| formula | space group | method | electronic permittivity in HSE06 |
|---|---|---|---|
| LiBi(CO3)2 | Pmc21 | HSE06, on the structure from r2SCAN | 3.14 |
| Cs2NaLuF6 | Fm-3m | HSE06, on the structure from r2SCAN | 2.19 |
| strontium metatantalate | P-31m | HSE06, on the structure from r2SCAN | 3.57 |
| K3Be4(P3O10)(PO4)2 | P21212 | HSE06, on the structure from r2SCAN+rVV10 | 2.20 |
| LiBe2(BO3)F2 | R32 | HSE06, on the structure from r2SCAN+rVV10 | 1.76 |
| Li4ICl3 | Pm-3m | HSE06, on the structure from r2SCAN+rVV10 | 3.08 |
| lithium barium fluoride | Pm-3m | HSE06, on the structure from r2SCAN+rVV10 | 2.45 |
| aurous sulfide | Pn-3m | HSE06, on the structure from r2SCAN+rVV10 | 6.25 |